LiTl$_{2}$SbSe$_{4}$ (I$\bar{4}$) / r²SCAN+rVV10 / distance to the next valence band 0.39 eV
Ba2LaZn2TaO8 (P4/mmm) / DFT-r2SCAN / distance to the next valence band 0.06 eV
MgB2C2 (Cmce) / DFT-r2SCAN / distance to the next valence band 0.00 eV
C9H12N2O7S (P-1) / r²SCAN+rVV10 / distance to the next valence band 0.15 eV